| crystal | space group | case | theory | substitution energy [eV] |
|---|---|---|---|---|
| InNaSb | No. 1 | Sn substituting for Sb (8-fold site), 1 in 12 | PBEsol | 0.54 |
| InIr<sub>2</sub>Sc | No. 225 | Sn substituting for In, 1 in 8 | PBEsol | 0.00 |